Computed values

1. InMgF$_{3}$ [Pm-3m, cubic]: TASK calculated smallest direct gap 4.629 eV
2. LaScNi$_{2}$Ga$_{2}$ [C2/m, monoclinic]: HSE12s calculated band gap 0.0 eV
3. Li$_{6}$YLuP$_{4}$ [C2/m, monoclinic], on the lattice of Li6YLuAs4: hybrid DFT (HSE06) calculated smallest direct gap 0.981 eV
4. Ge3Si2C [P3m1]: SG4 volume 18 Å³ per atom
5. WAl$_{2}$ [Cmcm, orthorhombic]: DFT (r2SCAN) lattice constant a 3.707 Å, lattice constant b 13.19 Å, lattice constant c 3.680 Å, density 8.775 g/cm³, mean distance to the nearest neighbour 2.618 Å, shortest distance from W to its first shell of neighbours 2.634 Å
6. Na2AuBr [Fm-3m]: vdW-DF3-opt2 (remark: without LO-TO splitting) top optical phonon 143 cm⁻¹
7. La$_{2}$SSeH$_{2}$ [P-3m1, trigonal], on the lattice of Y2SSeH2: HISS+SOC calculated smallest direct gap 3.469 eV
8. 2H-SiC [P63mc], -1.5% uniaxial strain along [0001]: Vashishta (force field) energy relative to the unstrained cell 2.087 meV/atom, uniaxial stress, positive in tension -4.305 GPa
9. W$_{6}$RuCo [Pm-3, cubic]: PET-OMat-S (machine-learned potential) bulk modulus 270 GPa
10. In$_{5}$Ga$_{2}$P$_{5}$As$_{2}$ [R3m, rhombohedral], +1.5% biaxial strain in the (0001) plane, other dimensions held: DFT (PBEsol) energy relative to the unstrained cell 5.317 meV/atom, mean in-plane stress, positive in tension 2.229 GPa
11. KAgTe [P63/mmc]: DFT (PBEsol) mean electron mass 0.06 electron masses
12. yttrium fluorosulfide [P4/nmm, tetragonal]: hybrid DFT (HSE06) energy of formation -2.9 eV per atom